DFT results

* KBaVF6 (P3m1, No. 156): r2SCAN+U shifted to the HSE06 gap n(E ⊥ c) at 589 nm 1.56, refractive index along the c axis at 589 nm 1.53
* Ba5Si2As (I4/mcm, No. 140): DFT-r2SCAN number of electrons outside the atoms per formula unit 0.17
* Ti2Nb6Mo (P-1, No. 2): DFT-r2SCAN elastic constant C44 37.7 GPa, elastic constant C55 47.6 GPa, elastic constant C66 51.1 GPa, elastic constant C14 5.6 GPa, elastic constant C15 6.1 GPa, elastic constant C16 3.4 GPa
* SrAuGe (P63/mmc): DFT-r2SCAN net spin moment 0.09 μ_B/atom
* CdMnSe2 (P3m1): r2SCAN+rVV10 calculated band gap 1.68 eV
* Y3RuPt2InSn2 (Amm2, No. 38), recoil-free γ-ray resonance absorption by ruthenium-99: DFT-r2SCAN ruthenium isomer shift referenced to metallic ruthenium -0.46 mm/s, nuclear quadrupole coupling constant of ruthenium 0.80 mm/s, EFG Vzz (Ru) 10.3 ×10²¹ V/m², EFG asymmetry parameter η at the Ru site 0.08
* Fr2NbBr5Cl (I4mm): r2SCAN+rVV10 shifted to the HSE06 gap calculated E_onset − Eg 0.21 eV, photon energy at which the direct absorption coefficient reaches 10 μm⁻¹ 3.01 eV, direct optical absorption coefficient α at λ = 589 nm 0.13 per μm, ideal solar conversion efficiency of a 0.5 micron thick PV cell without phonon-assisted absorption 5.3 %
* Sr2LaAu3 (Cmmm, No. 65): DFT-r2SCAN elastic constant C44 17.3 GPa, elastic constant C55 18.6 GPa, elastic constant C66 22.3 GPa
* Cs3RbTc2O8 (C2/m, No. 12): DFT-r2SCAN (remark: Some of its fitted couplings may be false, so none of these values can be relied on) ΘCW 1.6 K
* SrAu5 (F-43m, No. 216): DFT-r2SCAN mean net atomic charge of Sr from Bader analysis 1.46 e, mean net atomic charge of Au from Bader analysis -0.29 e
* LaGaI4 (C2/m, No. 12): r2SCAN+rVV10 mh* (12° from c*) 0.47 mₑ, mh* along b 0.79 mₑ, mh* (12° from a) 1.3 mₑ
* MnScIrO6 (P-31c, No. 163): r2SCAN+U Mn 3d partial density of states at the Fermi level per eV per Mn atom 0.34, Sc 3d partial density of states at the Fermi level per eV per Sc atom 0.069, Ir 5d partial density of states at the Fermi level per eV per Ir atom 0.63, O 2p partial density of states at the Fermi level per eV per O atom 0.19